Simulation summary

According to DFT-PBEsol, Co at the Σ7 (321)[-111] symmetric tilt grain boundary in bcc W (one solute atom per 0.94 nm²) (remark: the same calculation in r2SCAN missed its lab check) has a minimum segregation energy over all sites, relative to a substitutional site in bulk W (negative if bound) of -1.36 eV.